First-principles data

Calculations on a nanosheet of Cd4I3Br3Cl2 with r2SCAN+D3(BJ) (remark: doubtful: it includes the strain energy of another functional's geometry) yield an enthalpy of mixing from the two-dimensional end members Cd2I3Cl and Cd2Br3Cl of the same structure type of 1.024 meV/atom.
Calculations on a nanosheet of Cd4IBr5Cl2 with PBE (remark: doubtful: the cell and its end members may not have kept one structure) yield an enthalpy of mixing from the two-dimensional end members Cd2I3Cl and Cd2Br3Cl of the same structure type of 0.494 meV/atom.